[rev-vdW-DF2] ScRh3Si7 [R-3c], Zn substituting for Si (9-fold site), 1 in 28 (remark: doubtful: it includes the strain energy of another functional's geometry): substitution energy = 0.15 eV
[DFT-r2SCAN] Hf6NiTe2 [P31m], P substituting for Te, 1 in 6: substitution energy = -1.37 eV
[optB88-vdW] NbW6Mo [P4/mmm], tantalum replacing niobium, 1 in every 4 substituted (remark: doubtful: it includes the strain energy of another functional's geometry): substitution energy = -0.11 eV
[DFT-HSE06] K2ZnF4 [I4/mmm], S substituting for F (6-fold site), 1 in 20: substitution energy = 5.75 eV
[DFT-HSE06] LiCuGa2Se4 [I-42m], zinc replacing gallium, 1 in every 10 substituted (remark: doubtful: it includes the strain energy of another functional's geometry): substitution energy = 0.99 eV
[DFT-r2SCAN] stannite Cu2ZnSiTe4, rhenium replacing copper, 1 in every 10 substituted (remark: doubtful): substitution energy = 3.89 eV
[vdW-DF3-opt2] MgY3Zn4 [R-3m], In substituting for Mg, 1 in 4 (remark: doubtful: it includes the strain energy of another functional's geometry): substitution energy = -0.07 eV
[PET-OMat-S (machine-learned potential)] Sb2Se3, S substituting for Se (site 1 of 2) in a sheet, 1 in 18: substitution energy = -0.01 eV
[DFT-r2SCAN] LaAt3, bromine replacing astatine (2-fold site) in a sheet, 1 in every 24 substituted: substitution energy = -0.80 eV
[DFT-HSE06] ZrTa2 [P6_3/mmc], titanium replacing tantalum (6-fold site), 1 in every 24 substituted: substitution energy = 0.40 eV
[DFT-r2SCAN] ordered Mg0.125Zn0.875O [C2/m], nickel replacing zinc (site 1 of 4), 1 in every 21 substituted: substitution energy = 0.79 eV
[DFT-HSE06] AgGa2Se4 [P-42m], manganese replacing silver, 1 in every 4 substituted (remark: doubtful): substitution energy = -2.25 eV
[DFT-r2SCAN] Y6NiIn2 [P-62m], lutetium replacing yttrium (14-fold site), 1 in every 18 substituted: substitution energy = -0.02 eV
[DFT (LDA)] V2GaC MAX phase, antimony replacing gallium, 1 in every 8 substituted (remark: doubtful: it includes the strain energy of another functional's geometry): substitution energy = 0.79 eV
[GAM] Pb5HgTe6 [C2/m], S substituting for Te (site 1 of 2), 1 in 24 (remark: doubtful: it includes the strain energy of another functional's geometry): substitution energy = -0.29 eV
[DFT-HSE06] AgAlSe2O8 [C2/m], tantalum replacing selenium, 1 in every 8 substituted (remark: doubtful: it includes the strain energy of another functional's geometry): substitution energy = -5.77 eV
[DFT-r2SCAN] Ni3Au5 [Cmmm], palladium replacing gold (site 1 of 3), 1 in every 20 substituted: substitution energy = -0.33 eV
[DFT-HSE06] In6GaBi [P4/mmm], cadmium replacing indium (next to 4 Ga and 8 In), 1 in every 24 substituted (remark: doubtful): substitution energy = -0.02 eV
[DFT-HSE06] L12 MnPt3 [Pm-3m], Si substituting for Pt, 1 in 24 (remark: doubtful: it includes the strain energy of another functional's geometry): substitution energy = -1.19 eV
[DFT-PBEsol] Hf5Co2Pt [Fmmm], palladium replacing platinum, 1 in every 4 substituted: substitution energy = 1.05 eV
[PET-OMAD-S+D3(BJ) (machine-learned potential)] Bi3Sb3Se2Te7 [Cm], sulfur replacing selenium (next to 1 Bi and 2 Sb), 1 in every 6 substituted: substitution energy = -0.08 eV
[AM05] RaCa2Sb2 [P-3m1], tin replacing antimony, 1 in every 12 substituted (remark: doubtful: it includes the strain energy of another functional's geometry): substitution energy = 1.97 eV
[PET-OMAD-S (machine-learned potential)] BC8 Si, substitutional zinc, 1 in every 64 substituted: substitution energy = 0.73 eV
[PET-OMat-S (machine-learned potential)] Au5Zn4Al [P4/mmm], nickel replacing zinc (next to 1 Al, 8 Au and 5 Zn), 1 in every 16 substituted: substitution energy = 0.08 eV